Computed values

We ran r2SCAN+rVV10 on MoO2Cl2 adsorbed on a full inhibitor layer of (dimethylamino)trimethylsilane (bound by SiMe3(NMe2) → SiC5H14N* + ½ H2; 2.0 per nm²), less one molecule per cell, on bare Rh(111) surface (in-plane cell area 0.99 nm²) (remark: r2SCAN+rVV10's magnetism here may be an artefact) and found that its shortest distance from the molecule's Mo to the surface's Rh is 2.64 Å, its height of the precursor's Mo above the undisturbed layer's top heavy atom is -2.6 Å and its net Bader charge of the adsorbed molecule is -0.78 e.